Calculated properties

Al2GaN2As [P3m1] | HSE06 | DOS near EF (about ±0.2 eV) 0.136 states/eV per atom
CuNi5B6 [Cm] | PET-OMat-S (machine-learned potential) (remark: without LO-TO splitting) | maximum zone-center phonon frequency (no LO-TO splitting) 746 cm^-1